Simulation summary

Q: What does optB86b-vdW on r²SCAN geometries give for the $\mathrm{In_{N}}$ defect in HfN (hafnium nitride) [No. 225] (rich limits set by the pure elements or spontaneous vacancies, ignoring other compounds) (remark: not checked against measurements)?
A: The dissolution energy of In from bulk In (Hf-rich) is 7.57 eV and the dissolution energy of In from bulk In (N-rich) is 9.23 eV.

Q: What does PBEsol on r²SCAN geometries give for the $\mathrm{Ir_{i}}$ defect in C2 Si1 Ti3 [No. 194] (remark: not checked against measurements)?
A: The solution energy of Ir relative to bulk Ir is 0.36 eV.